Ba2Pd3Ag8Cd6(01-12) in R-3m was studied in r2SCAN meta-GGA, where its E_surf equals 0.81 J/m².

Fe5GaAl2(321) in I4/mmm was studied in r2SCAN meta-GGA, where its E_surf equals 1.85 J/m².

II-Ni4Nb2O9 was studied in r2SCAN+U, where its bulk modulus B equals 180 GPa.

NaHoGe2Te4 in Pbam was studied in r2SCAN+rVV10 (remark: 4f moments left out), where its magnetic moment equals 0.00 μB per atom.